Computed values

adsorbate-free TiN(100) paired with non-crystalline SiO<sub>2</sub> bearing 4.1 OH per square nanometre, initial uptake of bis(tert-butylimido)bis(dimethylamido)molybdenum after the inhibitor trimethoxy(propyl)silane (100 Pa; a layer with a one-molecule gap in each cell wherever it stays), gas-phase precursor at a pressure of 10 Pa / transition-state theory on r2SCAN+rVV10 (no better than guessing on published processes) (remark: this method missed its lab check on sticking probabilities; first steps on ideal surfaces, not a film's selectivity; one patch of a glass that a learned potential made; the limits are for a further step that takes 1 s or no time; the slab has a lower form; this approach missed its lab check on selectivity; uptake on SiO2 may be too high; uptake on TiN(100) may be too high) / lower limit of log10(uptake rate on TiN(100) / uptake rate on SiO<sub>2</sub>) at 150 °C: -14.4 / upper limit of the base-10 logarithm of the uptake rate on TiN(100) relative to SiO<sub>2</sub> at 150 °C: -11.1